- monoclinic SnSi<sub>2</sub>Ge<sub>2</sub> [Cm]: PBEsol formation energy from the elements 0.07 eV atom⁻¹
- trigonal Ba<sub>2</sub>CaSe<sub>3</sub> [P-3m1]: PET-OMat-S (machine-learned potential) formation energy from the elements -2.00 eV atom⁻¹
- monoclinic InGaBSb<sub>3</sub> [Cc]: LDA formation energy from the elements 0.12 eV atom⁻¹
- AgTl2AlF6 [Fm-3m]: WC formation energy from the elements -2.28 eV atom⁻¹